First-principles data

DFT (r2SCAN) predicts that an O atom (bonded to 1 In and 2 Ga; 2.65 Å from the defect) at an O vacancy (charge 0; the missing O was bonded to 2 In, 1 Ga and 1 Zn; nearest metals In at 1.8 Å, Zn at 1.9 Å, Ga at 2.2 Å, In at 2.7 Å and Zn at 3.2 Å) in amorphous InGaZnO4 (remark: such values missed their lab check; a learned potential made the glass) has a ¹⁷O quadrupolar coupling constant C_Q of 5.95 MHz and an asymmetry parameter of the nuclear quadrupole interaction of 0.69.